Crystal; System; Method; Remark; Result
P-for-Mo substitution at the CSL interface of tetragonal MoSi2(110) and WC-type TaN(0001) (N-terminated); interfacial solute density of one atom per 0.71 nm², 4:9 surface cells in coincidence at 0.1°, TaN side strained by 2.8% and 2.5%; r2SCAN meta-GGA; "not checked against measurements; an idealized interface, with no sites tried inside the TaN; the solute relaxes over 1 Å off that site"; segregation energy from a substitutional site in bulk MoSi2 (negative if bound) (most stable site) -5.42 eV
C11b MoSi2 with Co substituted on Si sites at the (114)[1-10] symmetric tilt grain boundary; one solute per 0.81 nm² of boundary area; r2SCAN meta-GGA; not checked against measurements; segregation energy from a substitutional site in bulk MoSi2 (negative if bound) (most stable site) -2.69 eV
substitutional B on an Si site at the coincidence interface between tetragonal MoSi2(110) and Ru(0001); 1 solute per 1.24 nm², 7:19 surface unit cell match, twist angle 4.2°, Ru strain 1.6% and 1.3%; RPBE; "not checked against measurements; an idealized interface, with no sites tried inside the Ru"; segregation energy from a substitutional site in bulk MoSi2 (negative if bound) (most stable site) -0.65 eV
substitutional Al on an Si site at the coincidence interface between tetragonal MoSi2(110) and Ti(0001); substitutional solute on the most compressed Si site, one solute atom per 0.71 nm² of interface, 4:9 surface-cell coincidence, in-plane rotation of 0.1°, in-plane strains of 2.8% and 2.5% in Ti; r2SCAN meta-GGA; "not checked against measurements; an idealized interface, with no sites tried inside the Ti; a lower structure may exist"; segregation energy from a substitutional site in bulk MoSi2 (negative if bound) 0.64 eV
Si substituting for Mo at the coincidence interface of tetragonal MoSi2(110) with Si-terminated 3C-SiC(111); antisite occupying an Mo site 1.3 Å from the interface plane, one per 0.71 nm², surface cells matched 4:9, rotated by 0.1°, SiC strained -2% and -2.3%; r2SCAN meta-GGA; "not checked against measurements; an idealized interface, with no sites tried inside the SiC"; segregation energy from a substitutional site in bulk MoSi2 (negative if bound) -2.69 eV
B on the Si site at the tetragonal MoSi2(110)/N-terminated wurtzite AlN(000-1) coincidence interface; substitutional at the most loosely packed Si site, 0.71 nm² per solute, 4:9 supercell matching, rotation 0.1°, in-plane strain in AlN of -2.8% and -3.1%; r2SCAN meta-GGA; "not checked against measurements; an idealized interface, with no sites tried inside the AlN"; segregation energy from a substitutional site in bulk MoSi2 (negative if bound) -0.70 eV
Al substituting for Si at the coincidence interface of tetragonal MoSi2(110) with O-terminated α-quartz SiO2(0001); substitutional at the most loosely packed Si site, 1.59 nm² per solute, 9:7 supercell matching, rotation 19°, in-plane strain in SiO2 of 4.4% and 4%; r2SCAN meta-GGA; "not checked against measurements; an idealized interface, with no sites tried inside the SiO2; the partner has distorted"; segregation energy from a substitutional site in bulk MoSi2 (negative if bound) 0.14 eV
Si_Mo substitution at the coincidence-site-lattice interface between tetragonal MoSi2(110) and β-Si3N4(0001); antisite at the Mo site under greatest compression, one antisite per 0.53 nm², 3:1 surface-cell ratio, relative rotation 29.9°, Si3N4 under 3.1% and 2.8% strain; r2SCAN meta-GGA; "not checked against measurements; an idealized interface, with no sites tried inside the Si3N4; the two sides sheared, so it depends on the coverage"; segregation energy from a substitutional site in bulk MoSi2 (negative if bound) -4.42 eV